ZrCu₄Ga (F-43m) / LDA (remark: doubtful: it includes the strain energy of another functional's geometry) / formation energy: -0.16 eV per atom
In₃AlAs₂Bi₂ (P3m1) / PBEsol / formation energy: -0.03 eV per atom